Simulation summary

We ran r²SCAN on Ta at the Σ9 (221)[1-10] symmetric tilt grain boundary in fcc Rh (one solute atom per 0.87 nm²) (remark: only its sign was checked against measurements; the host has moments that may be an artifact) and found that its Rice-Wang change in work of separation per solute atom, solute at its most stable site on either fracture surface (negative if embrittling) is -0.22 eV and its W_sep(segregated) − W_sep(clean), solute at the lowest-energy site on either fracture surface is -0.04 J/m².
We ran rev-vdW-DF2 on the transition state for diffusion of F into the Si-terminated C49-TiSi2(021) surface (axes a < c < b, 1.2 F atoms/nm², between its most stable site up to 2.37 Å deep and that 2.37 to 4.73 Å deep) (remark: the real surface would probably be partly covered by its own adatoms) and found that its height of F relative to the top atomic plane of the clean surface is -3.58 Å, its nearest-neighbor F–Si distance is 1.70 Å, its nearest-neighbor F–Ti distance is 2.03 Å and its Bader charge on F is -0.96 e.
When an O atom (neighbours Ga at 1.85 Å (which has 4 O), Ga at 1.88 Å (4 O), Ga at 1.89 Å (5 O); 3.83 Å from the defect) at an O vacancy (charge +2; the missing O was bonded to 1 In and 2 Ga; nearest metals Ga at 2.1 Å, In at 2.1 Å, Ga at 2.6 Å, Ga at 3.0 Å and In at 3.5 Å) in amorphous In-Ga-Zn oxide (In:Ga:Zn = 1:4:1) is calculated with r²SCAN (remark: not checked against measurements; a learned potential made the glass; without the cell's charged background, about 0.2 eV higher per unit of positive charge; with the core hole its sign may differ), the initial-state chemical shift of the O 1s binding energy from its mean in the defect-free film is 0.46 eV and the initial-state O 1s core-level shift (CLS) from the same atom's binding energy in the pristine structure is 1.21 eV.
When Ga on Al's site next to interstitial Cu in alpha-Al2O3 [R-3c] (charge +2, spin 1/2, about C1 symmetry, nucleus: Ga with 6 O at 1.86 to 2.17 Å, part of the defect, 3.76 Å from the atom with the most spin) is calculated with HSE06, the CQ(⁶⁹Ga) is 15.4 MHz, the asymmetry parameter η is 0.55, the N↑ − N↓ in the atom's Voronoi cell is 0.002 electrons, the net p-electron spin within the atom's projector augmented-wave sphere is 0.001 electrons and the atomic d spin population ρd (PAW sphere) is 0.001 electrons.
When an O atom (bonded to 4 In; 3.72 Å from the defect) at an O vacancy (charge +2; the missing O was bonded to 3 In; nearest metals In at 2.3 Å, In at 2.7 Å, In at 2.8 Å, Zn at 2.9 Å and Zn at 3.0 Å) in a-InZnO (In:Zn = 2:1) is calculated with r²SCAN (remark: not checked against measurements; a learned potential made the glass; includes a lasting rearrangement of the glass; without the cell's charged background, about 0.2 eV higher per unit of positive charge; with the core hole its sign may differ), the initial-state chemical shift of the O 1s binding energy from its mean in the defect-free film is 0.31 eV and the initial-state O 1s core-level shift (CLS) from the same atom's binding energy in the pristine structure is 0.20 eV.
When an F atom (bonded to Al of the surface; one of 3 alike) of reacted SF6 (split into F3S (with no bond to the surface) and 3 × F (on Al)) on adsorbate-free Al(111) (coverage 0.91 per nm²) is calculated with RPBE ΔSCF on r²SCAN+rVV10 geometries (remark: its lab check passed, but had no case like this; other products may be lower), the BE(F 1s) relative to the Fermi edge with single-line experimental calibration is 683.84 eV.
When a gallium monovacancy complexed with interstitial hydrogen in beta-Ga2O3 [C2/m, no. 12] (on the Ga site with 4 O neighbours at a mean 1.84 Å, net spin 1 μB at charge +1 and 2 μB at charge 0, in a metastable form at charge +1) is calculated with HSE06 (remark: may be a broken-symmetry spin state; one charge is never the lowest (negative U); the spin is unsure; such values missed their lab check), the E(q = +1, Req of q = 0) − E(q = +1, Req of q = +1) is 1.17 eV, the Huang–Rhys factor S for relaxation in charge state +1 from the geometry of charge state 0 is 28, the energy of the effective phonon mode at charge +1, 1D configuration coordinate for the +1/0 transition is 36 meV, the E(q = 0, Req of q = +1) − E(q = 0, Req of q = 0) is 1.26 eV, the Huang–Rhys factor S for relaxation in charge state 0 from the geometry of charge state +1 is 28 and the energy of the effective phonon mode at charge 0, 1D configuration coordinate for the +1/0 transition is 40 meV.
We ran harmonic transition-state theory on r²SCAN+rVV10//rev-vdW-DF2 on the reaction CHCCHCHCHO* + O* → CHCCHCHCO* + OH* on Pt(111) (remark: the same calculation in rev-vdW-DF2 missed its lab check on barriers) and found that its log10(kf/s⁻¹) at 200 °C, per site at unit coverages is -2.5, its log10(kf/s⁻¹) at 300 °C, per site at unit coverages is 0.3, its log10(kf/s⁻¹) at 400 °C, per site at unit coverages is 2.3 and its 300 °C reverse rate constant per site at unit coverages, log10(k/s⁻¹) is -5.6.
We ran rev-vdW-DF2//r²SCAN+rVV10 on the etch step (*O)3SiF + HF(g) → (*O)2SiF2 + *OH (HF breaking the Si-O back bond; biaxially strained by +4%) on α-cristobalite SiO2(101) surface with 4.9 single silanols/nm² (1.76 nm² cell) (remark: not checked against measurements) and found that its ΔE_ads prior to reaction (< 0 when bound) is -0.73 eV, its ΔE (separated reactants → product) is -0.23 eV and its product energy relative to the separated reactants at the best site found is -0.41 eV.
When nitrogen at the phosphorus position complexed with interstitial hydrogen in GaP (charge +1, C3v symmetry) is calculated with r²SCAN, the bond length r(N–H) at the defect centre (64-site cell, one-point Brillouin-zone sampling) is 1.025 Å and the net μ_spin is 0 Bohr magnetons.
When the aqueous conversion of [Sn(C3H4N2)2(H2O)3]²⁺ (roughly square pyramidal, singlet, ligand bound by 2 ring N, protonated at ring N ×2) to [Sn(C3H4N2)2(H2O)2]²⁺ (seesaw, singlet, ligand bound by 2 ring N, protonated at ring N ×2) (balanced by liquid water; ligand, in any protonation state: pyrazole) is calculated with PBE0-D3(BJ)/SMD//B3LYP-D4 with no outer waters (remark: not checked against measurements), the Gibbs energy change under standard-state conditions at 25 °C is -7.0 kJ/mol.
We ran RPBE ΔSCF on r²SCAN+rVV10 geometries on a surface Ru atom (bonded to 9 Ru, and to 2 C of the adsorbate; 0.1 Å above the adsorbate-free surface's top heavy atom) beside intact adsorbed 2,2,6,6-tetramethyl-3,5-heptanedione (enol) on adsorbate-free Ru(0001) (coverage 0.63 per nm²) (remark: its lab check passed, but had no case like this) and found that its BE(Ru 3d5/2) relative to the Fermi edge with single-line experimental calibration is 279.70 eV and its Ru 3d5/2 core-level shift with respect to the substrate line is -0.29 eV.
We ran PBEsol at r²SCAN's lattice on hafnium at the lanthanum position complexed with nitrogen at the oxygen position in hexagonal La2O3 [P-3m1, no. 164] (charge 0, at a 4-fold site of O, C3v symmetry, local vibrational mode: the 3rd highest of 3, mostly of atoms other than the defect's N, 2-fold degenerate) (remark: its lab check passed, but had no case like this; may lie within the host's longitudinal optical band) and found that its ω_harm is 553 cm-1.
When the second transition state in the aqueous cleavage of the Si-O bond of Si(CH3)(OH)2-OH (a cluster model of a low-k organosilicate) by acid hydrolysis with H3O⁺ (3 further explicit waters, etchant at 1 mol/L, associative path; at this point: Si-O breaks and H transfer) is calculated with ωB97M-V/SMD//B3LYP-D4, the WBI of the Si–O bond to the leaving group is 0.22, the q_IAO(central Si) is 1.82 e and the leaving-oxygen IAO charge is -0.74 e.
When O interstitial near the amorphous Al2O3/amorphous InGa3Zn2O8 interface (0.8 Å into the amorphous InGa3Zn2O8 from interface 1, bonded to 1 O + 1 Zn at charge +1, bonded to 1 Al + 1 Ga + 1 Zn at charge -2) is calculated with HSE06 (remark: one site in one model; this method missed its lab check), the A_iso(17O) of the atom with the highest spin population, q = +1 is -47.7 MHz.
When Zn_6 on β-Si3N4(10-10) (4.5 NH2 nm⁻² and 4.5 NH nm⁻²) (lowest heaped or upright form) is calculated with r²SCAN+rVV10 (remark: a lower structure may have been missed), the d_min(Zn-Zn) in the cluster is 2.51 Å, the shortest distance to a surface N atom is 2.12 Å, the total Bader charge of the cluster is -0.02 e, the net Hirshfeld spin moment of the cluster is 0.0 Bohr magnetons and the cluster adhesion energy referenced to the unrelaxed gas-phase cluster in its supported shape (positive means bound) is 2.06 eV.
When the metal atom (of those within 4 Å) whose 1s level changes most at an O vacancy (charge +2) in amorphous indium gallium zinc oxide with an atomic ratio of In:Ga:Zn = 3:2:1 is calculated with HSE06 on r²SCAN geometries (remark: such values missed their lab check; a learned potential made the glass; most sites include a lasting rearrangement of the glass), the site-averaged magnitude of the ⁶⁷Zn NMR quadrupolar coupling C_Q (9 such Zn sites) is 40.1 MHz, the unsigned ⁶⁷Zn QCC (C_Q), min. over 9 Zn sites is 19.5 MHz, the greatest magnitude of C_Q = e²qQ/h for ⁶⁷Zn among 9 sites where the species is Zn is 50.1 MHz, the 1σ variation over 9 Zn sites in the unsigned ⁶⁷Zn NMR quadrupolar coupling C_Q is 11.8 MHz, the size of the quadrupole coupling C_Q of ⁶⁷Zn, mean over the 4 sites where it's bonded to 3 O is 48.4 MHz and the size of the quadrupole coupling C_Q of ⁶⁷Zn, mean over the 4 sites where it's bonded to 4 O is 36.9 MHz.
When an O atom (bonded to 4 In; 3.02 Å from the defect) at an O vacancy (charge 0; the missing O was bonded to 3 In and 1 Ga; nearest metals In at 2.0 Å, In at 2.1 Å, In at 2.1 Å, Ga at 2.3 Å and Ga at 4.0 Å) in a-InGaO (In:Ga = 2:1) is calculated with LAK on r²SCAN geometries (remark: such values missed their lab check; a learned potential made the glass; it may ionize in a larger cell), the oxygen-17 quadrupolar coupling C_Q is -1.39 MHz.
When the Al_6 cluster on a 1T-HfS2 monolayer (unreacted with the surface) is calculated with rev-vdW-DF2 (remark: the same calculation in r2SCAN+rVV10 missed its lab check; a larger cell may hold a lower, longer shape), the E_upright/heaped − E_flat is 0.03 eV.
When GeTe [R3m] (polar rhombohedral structure, in tension along [10-11], other stresses relaxed) is calculated with r²SCAN, the minimum phonon frequency over q-points commensurate with a small supercell at a tensile strain of 12.5% (excluding acoustic modes at Γ, imaginary given as negative) is 0.83 THz.
We ran optB88-vdW//rev-vdW-DF2 on the reaction Al(EtCp)I* → AlI* + (EtCp)* on Al-terminated Ni2Al3(10-11) (remark: the same calculation in rev-vdW-DF2 missed its lab check; no saddle, as the path falls straight to the products) and found that its energy barrier of the proposed pathway from the adsorbed reactant is 0.15 eV.
When clean GaAs(110) with adsorbed XeF2 (coverage 0.74 per nm², reacted: split into Xe (unbound), F (on Ga) and F (on As), 2 Xe-F bonds opened) is calculated with rev-vdW-DF2//r²SCAN+rVV10 (remark: the same calculation in r2SCAN+rVV10 missed its lab check), the reactive chemisorption energy, gas-phase reference (negative = exothermic) is -4.59 eV.
When the reaction Cu(acac)2* + H* → Cu(acac)* + Hacac* on Al/Cu-terminated θ-CuAl2(101) (Hacac: acetylacetone (enol), acac: acetylacetonate) is calculated with harmonic transition-state theory on RPBE//rev-vdW-DF2 (remark: the path may rise further; the barrier may be far too high, as the path may not begin at the reactant's lowest pose; only an estimate, as no saddle converged), the log10(kf/s⁻¹) at 200 °C, per site at unit coverages is -2.4, the log10(kf/s⁻¹) at 300 °C, per site at unit coverages is 0.3, the log10(kf/s⁻¹) at 400 °C, per site at unit coverages is 2.2 and the 300 °C reverse rate constant per site at unit coverages, log10(k/s⁻¹) is 6.9.
When fluorine interstitial defect in a-In-Ga-O, In/Ga = 1/5 (mean over sites) is calculated with HSE06 (relaxed in HSE06) + transition-state theory with r²SCAN prefactors (remark: a learned potential made the glass; not checked against measurements; a lower hop is often missed; one hop doesn't show how mobile it is), the decimal logarithm of the per-second rate for F hopping to another site over the lowest barrier, charge -1, at 100 °C is 0.6, the decimal logarithm of the per-second rate for F hopping to another site over the lowest barrier, charge -1, at 250 °C is 4.1 and the decimal logarithm of the per-second rate for F hopping to another site over the lowest barrier, charge -1, at 400 °C is 6.1.